DFT results

DFT-PBEsol run on stannum indium sulfide (space group R3m), Sb-on-S substitution (next to 2 In and 1 Sn), 1 of 16 replaced (remark: doubtful) finished: net spin moment of the cell = 0.481 μB, largest spin moment on one atom = 0.108 μB
PBE+D3(BJ) run on Sn2S3Se (space group P3m1), I-on-Se substitution, 1 of 4 replaced (remark: doubtful) finished: substitution energy = -0.09 eV
SevenNet-l3i5 (machine-learned potential) run on CoNiSi4 (cobalt nickel silicide) (space group R-3m) finished: formation energy = -0.45 eV/atom
DFT-PBEsol run on Ti-Ta-Ru-Al compound TiTaRu4Al2 (space group R-3m), (11-20) slab, 10.7 Å thick layer finished: surface energy = 2.74 J/m2
HSE06@PBE run on hafnium zirconate (space group Cmmm), (100) slab, 13.7 Å thick layer finished: electron affinity = 2.96 eV
DFT-PBE run on MnFeTi4O8 (manganese iron titanium oxide) (space group F-43m) (remark: doubtful) finished: density of states within about 0.4 eV of the Fermi level = 0.580 states/eV per atom, spin polarisation near the Fermi level = -57.66 %, largest spin moment on one atom = 4.239 μB
DFT-r2SCAN run on CuPt-ordered GaInP2 (space group R3m), (11-20) slab, 6.0 Å thick layer finished: ionization energy = 5.53 eV
DFT-PBEsol run on 1T-niobium disulphide (space group P-3m1), neutral H interstitial, (0001) biaxial strain ε = +1%, 27-atom cell, Nb-rich limit (remark: doubtful: it includes the strain energy of another functional's geometry) finished: formation energy = -0.09 eV